1. orthorhombic In4AuSr (space group Pmma, no. 51): DFT (r2SCAN) permittivity at 633 nm (ε1) -13, permittivity at 633 nm (ε2) 26
2. Ca4PtBiO (space group I4mm): r2SCAN+rVV10 permittivity at 633 nm (ε1) 13, permittivity at 633 nm (ε2) 3.6